DFT results

We ran HSE06+D3(BJ) on CdI2-type S2Si (uniaxial [11-20] strain of +1%) and found that its calculated minimum direct band gap is 2.845 eV.
We ran hybrid DFT (HSE06) on MgCdZn2Se2S2 (space group C2) (-0.75% biaxial strain in the (001) plane) and found that its calculated minimum direct band gap is 2.744 eV, its E_strained − E_unstrained is 0.701 meV atom⁻¹ and its direction-averaged in-plane stress σip (positive for tension) is -0.638 GPa.
We ran hybrid DFT (HSE06) on CdCl6Na2Sn (space group R3) and found that its calculated minimum direct band gap is 4.009 eV and its harmonic mean of the directional hole effective masses is 1.528 m0.
We ran GW (G0W0 from HSE06) on Al2KRbS4 (space group Pm) and found that its calculated minimum direct band gap is 5.532 eV.
We ran optB88-vdW on tetragonal AgGaS2 (ε_biax = -1.5% in the (110) plane) and found that its calculated minimum direct band gap is 1.061 eV. Measurements on unstrained AgGaS2 (I-42d) find a band gap of 2.73 eV (direct).
When MgSc2SiO6 (space group R-3) is calculated with r2SCAN50+SOC, the calculated minimum direct band gap is 10.22 eV.
We ran DD-r2SCANH on Cs2F6InLi (space group P-3m1) and found that its calculated minimum direct band gap is 11.22 eV.
When Ag2Br3Cl2Cs3 (space group I4/mmm) (uniaxial [110] strain of -1%) is calculated with DFT (r2SCAN), the calculated minimum direct band gap is 3.081 eV.
When orthorhombic ZnGeN2 (space group Pna21) is calculated with Hartree-Fock, the calculated minimum direct band gap is 11.02 eV. In the lab, ZnGeN2 (Pna21) shows a band gap of 3.4 eV (direct).
When AlBiGaP (space group Cc) is calculated with DFT-LDA, the calculated minimum direct band gap is 0.687 eV.
We ran hybrid DFT (HSE06) on ZnSiN2 (space group R3m) (+6.75% shear strain between [1-100] and [0001]) and found that its calculated minimum direct band gap is 2.001 eV.
We ran r2SCAN0 on Ba2HgP2 (space group I4/mmm) and found that its calculated minimum direct band gap is 2.014 eV.
We ran hybrid DFT (HSE06) on Cu2B2S3Se (space group C2) (-1% biaxial strain in the (001) plane) and found that its calculated minimum direct band gap is 2.554 eV.
We ran r2SCANh on NaSbSr (space group F-43m) and found that its calculated minimum direct band gap is 2.526 eV.
When B2CaS6Si (space group P1) is calculated with hybrid DFT (HSE06), the calculated minimum direct band gap is 3.818 eV.
We ran r2SCAN+SOC on Mg2STe (space group P3m1) (external pressure of 2 GPa) and found that its calculated minimum direct band gap is 1.927 eV.
When Cd5MgS4Te2 (space group P3m1) is calculated with hybrid DFT (HSE06), the calculated minimum direct band gap is 0.775 eV.
We ran hybrid DFT (HSE06) on Al2Bi2GaP (space group Imm2) and found that its calculated minimum direct band gap is 0.196 eV.
We ran vdW-DF2 on NaAlS2 (space group R-3m) and found that its calculated minimum direct band gap is 1.087 eV.
When S2Se4Sn2Zr (space group P3m1) (uniaxial [0001] strain of +2.4%) is calculated with HSEsol, the calculated minimum direct band gap is 1.565 eV.
We ran hybrid DFT (HSE06) on B2C2Mg (space group I4/mcm) and found that its calculated minimum direct band gap is 2.040 eV.
When BeZnSe2 (space group R3m) (+2% uniaxial strain along [0001]) is calculated with DFT (PBEsol), the calculated minimum direct band gap is 2.067 eV.
We ran mBJ on Sb4Se3 (space group Pnma) (external pressure of 1.5 GPa) and found that its calculated minimum direct band gap is 1.096 eV.
We ran evGW0@r2SCAN on cooperite (PtS) (uniaxial [100] strain of -1%) and found that its calculated minimum direct band gap is 1.393 eV. Experiment gives unstrained PtS (tetragonal, B17, P42/mmc) an optical gap of 0.8 eV (polycrystal).
We ran HSE12 on BaBi2CaZn (space group Cmc21) (ε_biax = +1% in the (001) plane) and found that its calculated minimum direct band gap is 0.594 eV.
We ran r2SCAN+D3(BJ) on AuCs2F6Li (space group I4/mmm) and found that its calculated minimum direct band gap is 2.313 eV.
When AsGa4In3P6 (space group R3m) ((0001) biaxial strain, ε∥ = +3%, ε⊥ = 0) is calculated with hybrid DFT (HSE06), the calculated minimum direct band gap is 1.154 eV, the E_strained − E_unstrained is 22.25 meV atom⁻¹ and the direction-averaged in-plane stress σip (positive for tension) is 4.831 GPa.
When GeK2O4Zn (space group I-4) (in the K2CdGeO4 lattice) is calculated with hybrid DFT (HSE06), the calculated minimum direct band gap is 4.339 eV.
When AuBrCsRb (space group F-43m) is calculated with r2SCAN0, the calculated minimum direct band gap is 4.800 eV.
We ran optB86b-vdW on RaS2 (space group C2/c) (ε_biax = +0.8% in the (001) plane) and found that its calculated minimum direct band gap is 1.819 eV.
We ran hybrid DFT (HSE06) on F2Sr (space group P-62m) and found that its calculated minimum direct band gap is 9.040 eV.
When CaMg2Sb2 (space group P-3m1) is calculated with DFT (r2SCAN), the calculated minimum direct band gap is 2.003 eV.